DFT results

Compound & Case & Theory & Remark & Result \\
\hline
(101) surface of α-cristobalite SiO$_{2}$ with a single-silanol density of 4.9 nm⁻² & etch step (*O)3Si(OH) + HCOOH(g) → (*O)2Si(OCHO)(OH) + *OH (HCOOH breaking the Si-O back bond), periodic slab with a lateral area of 1.63 nm² & transition-state theory on rev-vdW-DF2//r2SCAN+rVV10 & r2SCAN+rVV10 missed its lab check on barriers & log10 of the rate of crossing the barrier in s⁻¹ (from the gas at 1 Torr, per free site, 250 °C) -7.9; log10 of the rate of crossing the barrier in s⁻¹ (from the gas at 1 Torr, per free site, 600 °C) -4.5; log10 of the rate constant of crossing the barrier in s⁻¹ (from the adsorbed state, 25 °C) -14.5; log10 of the rate constant of crossing the barrier in s⁻¹ (from the adsorbed state, 250 °C) -3.2; log10 of the rate constant of crossing the barrier in s⁻¹ (from the adsorbed state, 600 °C) 2.9 \\
2×1-reconstructed silicon (001) surface passivated with hydrogen & reaction SiH3CH3(g) + H* → SiH2CH3* + H2(g) (exchange with a surface group; the two bonds swap partners) at a surface Ge atom next to Ge, periodic cell with a 2.36 nm² cross section & transition-state theory on rev-vdW-DF2//r2SCAN+rVV10 & not checked against measurements & log10 of the rate of crossing the barrier in s⁻¹ (from the gas at 1 Torr, per free site, 400 °C) -9.0; log10 of the rate of crossing the barrier in s⁻¹ (from the gas at 1 Torr, per free site, 600 °C) -6.1; log10 of the rate of crossing the barrier in s⁻¹ (from the gas at 1 Torr, per free site, 800 °C) -4.2; log10 of the rate of crossing the barrier in s⁻¹ (from the gas at 1 Torr, per free site, 1000 °C) -2.9; log10 of the rate constant of crossing the barrier in s⁻¹ (from the adsorbed state, 400 °C) -0.6; log10 of the rate constant of crossing the barrier in s⁻¹ (from the adsorbed state, 600 °C) 2.6 \\
Si(100)-(2×1), with one F on each dimer atom & etch step (*Ge)(*Si)(*SiF)SiF + HF(g) → (*Ge)(*SiF)SiF2 + *SiH (HF breaking the Si-Si back bond; Ge in place of one of the site's Si neighbours), 1.18 nm² cell & transition-state theory on RPBE//r2SCAN+rVV10 & r2SCAN+rVV10 missed its lab check on barriers & log10 of the rate of crossing the barrier in s⁻¹ (from the gas at 1 Torr, per free site, 25 °C) -22.0; log10 of the rate of crossing the barrier in s⁻¹ (from the gas at 1 Torr, per free site, 250 °C) -11.3; log10 of the rate of crossing the barrier in s⁻¹ (from the gas at 1 Torr, per free site, 600 °C) -5.4 \\
Ge(111), with one H on each top Ge atom & etch step (*Ge)SiHF2 + HF(g) → *GeH + SiHF3(g) (HF breaking the last Si-Ge back bond), 1.25 nm² cell & transition-state theory on HSE06-D3(BJ)//r2SCAN+rVV10 with a ωB97M-V cluster correction & r2SCAN+rVV10 missed its lab check on barriers & log10 of the rate of crossing the barrier in s⁻¹ (from the gas at 1 Torr, per free site, 25 °C) -18.1; log10 of the rate of crossing the barrier in s⁻¹ (from the gas at 1 Torr, per free site, 250 °C) -9.2; log10 of the rate of crossing the barrier in s⁻¹ (from the gas at 1 Torr, per free site, 600 °C) -4.4; log10 of the rate constant of crossing the barrier in s⁻¹ (from the adsorbed state, 25 °C) -11.7; log10 of the rate constant of crossing the barrier in s⁻¹ (from the adsorbed state, 250 °C) -1.7 \\
β-Si3N4(0001) with 6.0 NH2 and 6.0 NH per nm² & etch step (*N)2(*NH)Si(NH2) + HBr(g) → (*N)2(*NH)SiBr + NH3(g) (HBr replacing NH2), 1.50 nm² cell & transition-state theory on rev-vdW-DF2//r2SCAN+rVV10 & r2SCAN+rVV10 missed its lab check on barriers; a higher saddle may lie on the way; the saddle covers only a later part of the step & log10 of the rate of crossing the barrier in s⁻¹ (from the gas at 1 Torr, per free site, 25 °C) -12.2; log10 of the rate of crossing the barrier in s⁻¹ (from the gas at 1 Torr, per free site, 250 °C) -5.8; log10 of the rate of crossing the barrier in s⁻¹ (from the gas at 1 Torr, per free site, 600 °C) -2.4; log10 of the rate constant of crossing the barrier in s⁻¹ (from the start of the path, 25 °C) -17.3; log10 of the rate constant of crossing the barrier in s⁻¹ (from the start of the path, 250 °C) -4.2; log10 of the rate constant of crossing the barrier in s⁻¹ (from the start of the path, 600 °C) 2.8 \\
Cl-terminated Si(001)-(2×1) with a subsurface C neighbour (one atom, just below the reaction site) & reaction SiCl2(g) + Cl* → SiCl3* (insertion in a surface bond) at a surface Si atom, 2.36 nm² slab cell & transition-state theory on RPBE//r2SCAN+rVV10 & not checked against measurements & log10 of the rate of crossing the barrier in s⁻¹ (from the gas at 1 Torr, per free site, 400 °C) -7.3; log10 of the rate of crossing the barrier in s⁻¹ (from the gas at 1 Torr, per free site, 600 °C) -5.3; log10 of the rate of crossing the barrier in s⁻¹ (from the gas at 1 Torr, per free site, 800 °C) -4.1; log10 of the rate of crossing the barrier in s⁻¹ (from the gas at 1 Torr, per free site, 1000 °C) -3.2 \\